Computed values

Indium replacing gallium neighboring beryllium at an interstitial site in GaN (charge +2, atom: Be with 3 N at 1.63 to 1.67 Å and 5 Ga at 2.24 to 2.57 Å, part of the defect) was studied in HSE06 ΔSCF on r2SCAN geometries (remark: such values missed their lab check, which had only other elements), where its core-level Be 1s binding-energy shift (relative to Be on Ga's site at charge -1) equals 2.66 eV.